| formula | functional | hole effective mass along [001] [m₀] | hole effective mass along the a axis [m₀] | hole effective mass along the b axis [m₀] |
|---|---|---|---|---|
| clinobarylite (Be2BaSi2O7) | r2SCAN meta-GGA | 3.6 | 6.9 | 17 |